First-principles data

monoclinic FeCr2Se4(110) slab in C2/m, No. 12, 10.2 Å thin film by PBEsol+SOC → surface formation energy 0.82 J/m²
Fe4IrAl5 in P4/mmm, (110) surface, 6.1 Å film by r²SCAN → surface formation energy 1.77 J/m²